We ran HSE06 on a phosphorus–vacancy defect pair (P_Si–V_O) in quartz (silica) (#154) (charge-state-specific ground-state geometry) (remark: not checked against measurements) and found that its lowest principal value of the elastic dipole (positive if it expands the crystal) (charge +1, Fermi level at the valence band top) is -12.9 eV, its middle principal value of the elastic dipole (positive if it expands the crystal) (charge +1, Fermi level at the valence band top) is -4.7 eV and its highest principal value of the elastic dipole (positive if it expands the crystal) (charge +1, Fermi level at the valence band top) is 0.3 eV.

We ran r²SCAN on a tin substitutional on aluminum (Sn_Al) in w-aluminum nitride (charge-state-specific ground-state geometry) (remark: not checked against measurements) and found that its lowest principal value of the elastic dipole (positive if it expands the crystal) (charge +1, Fermi level at the valence band top) is 6.9 eV, its middle principal value of the elastic dipole (positive if it expands the crystal) (charge +1, Fermi level at the valence band top) is 6.9 eV and its highest principal value of the elastic dipole (positive if it expands the crystal) (charge +1, Fermi level at the valence band top) is 16.1 eV.

We ran HSE06 on a palladium substitutional on silicon (Pd_Si) in 4H-silicon carbide (#186) (charge-state-specific ground-state geometry) (remark: not checked against measurements) and found that its lowest principal value of the elastic dipole (positive if it expands the crystal) (charge +1, Fermi level at the valence band top) is 6.2 eV, its middle principal value of the elastic dipole (positive if it expands the crystal) (charge +1, Fermi level at the valence band top) is 6.2 eV and its highest principal value of the elastic dipole (positive if it expands the crystal) (charge +1, Fermi level at the valence band top) is 11.1 eV.

We ran r²SCAN on a tantalum substitutional on hafnium (Ta_Hf) in HZO (HfZrO4) (#7) (atomically ordered alloy, global-minimum geometry for each charge state q) (remark: not checked against measurements) and found that its lowest principal value of the elastic dipole (positive if it expands the crystal) (charge +1, Fermi level at the valence band top) is -7.0 eV, its middle principal value of the elastic dipole (positive if it expands the crystal) (charge +1, Fermi level at the valence band top) is -5.2 eV and its highest principal value of the elastic dipole (positive if it expands the crystal) (charge +1, Fermi level at the valence band top) is -1.6 eV.

When interstitial platinum (Pt_i) in wurtzite gallium nitride (#186) (most stable configuration on the diffusion path) is calculated with HSE06 (remark: not checked against measurements), the lowest principal value of the elastic dipole (positive if it expands the crystal) (charge 0) is 24.4 eV, the middle principal value of the elastic dipole (positive if it expands the crystal) (charge 0) is 24.8 eV and the highest principal value of the elastic dipole (positive if it expands the crystal) (charge 0) is 34.6 eV.

When a silicon–fluorine defect pair (Si_Zr–F_i) in monoclinic zirconia (charge-state-specific ground-state geometry) is calculated with HSE06 (remark: not checked against measurements), the lowest principal value of the elastic dipole (positive if it expands the crystal) (charge -1, Fermi level at the valence band top) is 14.2 eV, the middle principal value of the elastic dipole (positive if it expands the crystal) (charge -1, Fermi level at the valence band top) is 18.5 eV and the highest principal value of the elastic dipole (positive if it expands the crystal) (charge -1, Fermi level at the valence band top) is 20.0 eV.

We ran HSE06 on the arsenic–vacancy pair (E center) (As_Si–V_Si) in c-silicon (most stable configuration on the diffusion path) (remark: a rival form or path lies close; the same calculation in r2SCAN missed its lab check) and found that its lowest principal value of the elastic dipole (positive if it expands the crystal) (charge 0) is -22.9 eV, its middle principal value of the elastic dipole (positive if it expands the crystal) (charge 0) is -5.4 eV and its highest principal value of the elastic dipole (positive if it expands the crystal) (charge 0) is 0.3 eV.

We ran r²SCAN on a silicon–vacancy defect pair (Si_Ga–V_Ga) in beta-gallium oxide (#12) (charge-state-specific ground-state geometry) (remark: not checked against measurements) and found that its lowest principal value of the elastic dipole (positive if it expands the crystal) (charge -2, Fermi level at the valence band top) is -20.9 eV, its middle principal value of the elastic dipole (positive if it expands the crystal) (charge -2, Fermi level at the valence band top) is -0.7 eV and its highest principal value of the elastic dipole (positive if it expands the crystal) (charge -2, Fermi level at the valence band top) is 2.5 eV.

We ran HSEsol on a vacancy–hydrogen defect pair (V_B–H_i) in cubic boron arsenide (#216) (charge-state-specific ground-state geometry) (remark: not checked against measurements) and found that its lowest principal value of the elastic dipole (positive if it expands the crystal) (charge -2, Fermi level at the valence band top) is 0.2 eV, its middle principal value of the elastic dipole (positive if it expands the crystal) (charge -2, Fermi level at the valence band top) is 2.6 eV and its highest principal value of the elastic dipole (positive if it expands the crystal) (charge -2, Fermi level at the valence band top) is 2.6 eV.

We ran r²SCAN on a tungsten substitutional on hafnium (W_Hf) in hafnium oxide (HfO2) (#29) (charge-state-specific ground-state geometry) (remark: the supercell may bias an open shell's anisotropy; not checked against measurements) and found that its lowest principal value of the elastic dipole (positive if it expands the crystal) (charge 0) is -3.8 eV, its middle principal value of the elastic dipole (positive if it expands the crystal) (charge 0) is -2.7 eV and its highest principal value of the elastic dipole (positive if it expands the crystal) (charge 0) is -2.6 eV.

When interstitial nickel (Ni_i) in α-alumina (#167) (most stable configuration on the diffusion path) is calculated with r²SCAN (remark: not checked against measurements), the lowest principal value of the elastic dipole (positive if it expands the crystal) (charge 0) is 16.8 eV, the middle principal value of the elastic dipole (positive if it expands the crystal) (charge 0) is 18.5 eV and the highest principal value of the elastic dipole (positive if it expands the crystal) (charge 0) is 24.6 eV.

We ran HSE06 on a copper substitutional on lanthanum (Cu_La) in A-lanthanum oxide (charge-state-specific ground-state geometry) (remark: the supercell may bias an open shell's anisotropy; not checked against measurements) and found that its lowest principal value of the elastic dipole (positive if it expands the crystal) (charge -1, Fermi level at the valence band top) is -6.5 eV, its middle principal value of the elastic dipole (positive if it expands the crystal) (charge -1, Fermi level at the valence band top) is 0.4 eV and its highest principal value of the elastic dipole (positive if it expands the crystal) (charge -1, Fermi level at the valence band top) is 3.1 eV.

When a vanadium substitutional on gallium in IGZO (InGaZnO4) (#10) (cation-ordered supercell, global-minimum configuration found per charge state) is calculated with DD-r²SCAN (remark: the supercell may bias an open shell's anisotropy; not checked against measurements), the lowest principal value of the elastic dipole (positive if it expands the crystal) (charge 0) is 1.8 eV, the middle principal value of the elastic dipole (positive if it expands the crystal) (charge 0) is 2.5 eV and the highest principal value of the elastic dipole (positive if it expands the crystal) (charge 0) is 3.0 eV.

We ran DD-r²SCAN on an yttrium substitutional on zirconium (Y_Zr) in zircon (ZrSiO4) (charge-state-specific ground-state geometry) (remark: the supercell may bias an open shell's anisotropy; not checked against measurements) and found that its lowest principal value of the elastic dipole (positive if it expands the crystal) (charge +1, Fermi level at the valence band top) is 13.1 eV, its middle principal value of the elastic dipole (positive if it expands the crystal) (charge +1, Fermi level at the valence band top) is 17.3 eV and its highest principal value of the elastic dipole (positive if it expands the crystal) (charge +1, Fermi level at the valence band top) is 18.4 eV.

We ran r²SCAN on a niobium substitutional on cobalt (Nb_Co) in B20 cobalt monosilicide (#198) (remark: not checked against measurements) and found that its lowest principal value of the elastic dipole (positive if it expands the crystal) is 20.6 eV, its middle principal value of the elastic dipole (positive if it expands the crystal) is 20.6 eV and its highest principal value of the elastic dipole (positive if it expands the crystal) is 26.6 eV.

When interstitial C in beta-Si3N4 (P63/m) (in its lowest form at each charge) is calculated with HSE06 (remark: the supercell may bias an open shell's anisotropy; not checked against measurements), the lowest principal value of the elastic dipole (positive if it expands the crystal) (charge 0) is 3.6 eV, the middle principal value of the elastic dipole (positive if it expands the crystal) (charge 0) is 8.4 eV and the highest principal value of the elastic dipole (positive if it expands the crystal) (charge 0) is 12.3 eV.